Calculated properties

According to DFT-r2SCAN, the Σ41 (910)[001] symmetric tilt grain boundary in fcc Rh has a shortest Rh-Rh distance of 2.31 Å.